DFT results

Task: estimate the r²SCAN result for Sc8FeAl2 in C2/m.
Answer: calculated VBM–CBM gap 0.00 eV

Task: estimate the r²SCAN result for Fe2AsTe3 in Pm.
Answer: magnetization 0.10 T and spin polarization ratio at the Fermi level 40 %

Task: estimate the r2SCAN+U result for HT-lithium cobaltate.
Answer: elastic stiffness constant C11 406 GPa, elastic stiffness constant C12 106 GPa, elastic stiffness constant C13 65.7 GPa, elastic stiffness constant C33 246 GPa, elastic stiffness constant C44 69.0 GPa and elastic stiffness constant C14 -4.0 GPa

Task: estimate the r2SCAN+rVV10 result for EuGe3I8 in No. 156.
Answer: magnetic moment 0.58 μB per atom

Task: estimate the r2SCAN+rVV10 result for C7H2ClF3O2 in No. 14.
Answer: mean atoms-in-molecules (AIM) basin volume for C 8.3 Å3, mean atoms-in-molecules (AIM) basin volume for H 3.5 Å3, mean atoms-in-molecules (AIM) basin volume for O 15.6 Å3, mean atoms-in-molecules (AIM) basin volume for Cl 29.2 Å3 and mean atoms-in-molecules (AIM) basin volume for F 14.9 Å3

Q: What does r2SCAN+rVV10 give for BaScBi in No. 139?
A: The main component Vzz of the EFG tensor at Ba is 0.18 ×10²¹ V/m², the EFG asymmetry parameter η at the Ba site is 0.00, the Ba quadrupolar coupling magnitude is 1.04 MHz, the highest Ba NQR frequency is 0.521 MHz, the main component Vzz of the EFG tensor at Sc is 2.93 ×10²¹ V/m² and the EFG asymmetry parameter η at the Sc site is 0.69.

Q: What does r²SCAN give for Rb3Y2SbTe6 in C2/m?
A: The r2SCAN band gap before spin-orbit correction is 2.13 eV.

Task: estimate the r²SCAN result for Sc5Si3 in No. 193.
Answer: unscreened free-electron (Drude) plasma energy 1.87 eV, smallest principal value of unscreened ħω_p 1.79 eV, first (lowest) plasmon energy 15.49 eV, opaque-surface solar absorptance α_sol 49 %, fraction of daylight transmitted by a 10-nm-thick film 24 % and spectral width of the hyperbolic regime 0.00 eV